First-principles data

CoInF$_6$ (space group P$\bar{1}$)
functional: r²SCAN+U
RMS atomic displacement (Co, a axis, 298 K): 0.103 angstrom
Co rms displacement from equilibrium along b, ⟨u_b²⟩^(1/2), at 298 K: 0.097 angstrom
u$_{rms}$,∥c(Co, 298 K): 0.085 angstrom
RMS atomic displacement (In, a axis, 298 K): 0.106 angstrom
In rms displacement from equilibrium along b, ⟨u_b²⟩^(1/2), at 298 K: 0.101 angstrom
u$_{rms}$,∥c(In, 298 K): 0.088 angstrom

Sr$_2$BiTaO$_6$ (space group C2/m)
functional: DFT-r2SCAN
remark: without LO-TO splitting
top zone-centre optical mode: 768 1/cm

Ho(OH)$_2$Cl (space group P2$_1$/m)
functional: r²SCAN and r²SCAN+rVV10
ion-clamped dielectric constant: 3.34
ionic dielectric constant: 6.16
optical index n: 1.83
birefringence: 0.064
sub-bandgap reflectance: 0.085
α$_{el}$: 7.17 Å³ per formula unit

Ge$_4$SeS$_3$ (space group P$\bar{1}$)
functional: DFT-r2SCAN
CBM shift per unit temperature at 300 K excluding lattice expansion: -0.18 meV/K
fixed-lattice zero-point renormalisation of the conduction band edge: -34 meV
fixed-lattice ΔE$_{CBM}$(300 K): -71 meV

Mg2In (space group P-62m)
functional: DFT-r2SCAN
dimensionless electron–phonon coupling (EPC) strength λ: 0.41
share of the total EPC constant due to the three lowest-frequency phonon branches: 35 %
superconducting transition temperature: 0.21 K
T$_c$ (anisotropic): 0.23 K
superconducting transition temperature from the McMillan formula: 0.26 K
Allen–Dynes T$_c$: 0.27 K
expt.: superconducting temperature 3.2 K

Ca$_2$HfVO$_6$ (space group P2$_1$/c)
functional: r²SCAN+U
average on-site force constant of Ca: 117 N/m
average on-site force constant of Hf: 383 N/m
average on-site force constant of V: 348 N/m
average on-site force constant of O: 188 N/m

Sb$_3$SeS$_3$ (space group P$\bar{1}$), electrons as charge carriers
functional: HSE06 with spin–orbit coupling
thermopower at 300 K for a doping level of 1e+18 cm⁻³: -1 uV/K
thermopower at 300 K for a doping level of 1e+19 cm⁻³: -1 uV/K
thermopower at 300 K for a doping level of 1e+20 cm⁻³: -1 uV/K
thermopower at 300 K for a doping level of 1e+21 cm⁻³: 0 uV/K

Ba$_2$GeSe$_4$ (space group P2$_1$/m), electrons as charge carriers
functional: r²SCAN with spin–orbit coupling
thermopower at 600 K for a doping level of 1e+18 cm⁻³: -571 uV/K
thermopower at 600 K for a doping level of 1e+19 cm⁻³: -376 uV/K
thermopower at 600 K for a doping level of 1e+20 cm⁻³: -197 uV/K
thermopower at 600 K for a doping level of 1e+21 cm⁻³: -52 uV/K

C$_4$H$_6$ClLiO$_6$ (space group P$\bar{1}$), electrons as charge carriers
functional: HSE06 with spin–orbit coupling
remark: The electrons are so heavy that they may hop rather than move in bands, which the calculation assumes
thermopower at 600 K for a doping level of 1e+18 cm⁻³: -768 uV/K
thermopower at 600 K for a doping level of 1e+19 cm⁻³: -569 uV/K
thermopower at 600 K for a doping level of 1e+20 cm⁻³: -371 uV/K
thermopower at 600 K for a doping level of 1e+21 cm⁻³: -173 uV/K

AgP$_2$ (space group P2$_1$/c)
functional: HSE06 with spin–orbit coupling
intrinsic electrical conductivity in the most conductive direction divided by the relaxation time at 600 K: 3.7e-05 ×10¹⁸ per Ω m s
intrinsic electrical conductivity in the most conductive direction divided by the relaxation time at 900 K: 0.0040 ×10¹⁸ per Ω m s
σ/τ (no doping, second principal direction, T = 600 K): 3.6e-05 ×10¹⁸ per Ω m s
σ/τ (no doping, second principal direction, T = 900 K): 0.0039 ×10¹⁸ per Ω m s
undoped conductivity-to-relaxation-time ratio in the third most conductive principal direction at 600 K: 1.8e-05 ×10¹⁸ per Ω m s
undoped conductivity-to-relaxation-time ratio in the third most conductive principal direction at 900 K: 0.0021 ×10¹⁸ per Ω m s

L12 TiPt$_3$, at 600 K
functional: DFT-r2SCAN
remark: metallic, and in good metals electrons carry most of the heat; by r2SCAN, their part is 51 W/(m K) at 300 K; the lattice part leaves out scattering by electrons, so may be too high
lattice contribution to the thermal conductivity: 2.9 W m-1 K-1
lattice thermal conductivity κ$_{pure}$ of isotopically pure material: 2.9 W m-1 K-1
lattice thermal conductivity at a crystallite size of 100 nm: 2.5 W m-1 K-1
lattice contribution to the thermal diffusivity: 1.1 mm²/s
volumetric heat capacity at constant volume: 2.72 MJ/(m³ K)
heat-capacity-weighted mean anharmonic linewidth relative to frequency (%): 3.0

TiFeAs (space group P$\bar{6}$2m)
functional: DFT-r2SCAN
single-axis rms displacement u$_{rms}$ (Ti, 298 K): 0.069 angstrom
single-axis rms displacement u$_{rms}$ (Fe, 298 K): 0.075 angstrom
single-axis rms displacement u$_{rms}$ (As, 298 K): 0.066 angstrom